Computed values

HSE03 predicts that the (101) surface of Rb2VF2Br4 in I4/mmm (11.6 Å film) has a valence band maximum below the vacuum level of 6.88 eV.
r2SCAN+D3(BJ)-ATM gives a (010) slab of ordered Ga0.5Al0.5As0.5Sb0.5 in Pmm2 (10.5 Å thick) a valence band maximum below the vacuum level of 4.91 eV.
r2SCAN predicts that a (010) slab of Ba2Au2Sn in Immm (6.4 Å thick) has a valence band maximum below the vacuum level of 2.91 eV.
HISS predicts that a (010) slab of YScIn2N4 in P2_1/m (6.6 Å thick) has a valence band maximum below the vacuum level of 4.87 eV.
HSE12+SOC predicts that a thin (100)-oriented layer of silver aluminum oxide (approximately 11 Å thick, with Cu on the outermost Ag sites) has a valence band maximum below the vacuum level of 5.76 eV.
LDA predicts that a (100) slab of PbB2Se4 in I422 (3.7 Å thick) has a valence band maximum below the vacuum level of 5.44 eV.
HSE06+D3 predicts that an ultrathin sheet of Ag2CdP2S6 in C2/c (1L) has a valence band maximum below the vacuum level of 6.75 eV.
LDA predicts that an ultrathin sheet of SnSSe in P2/m (2L) has a valence band maximum below the vacuum level of 6.19 eV.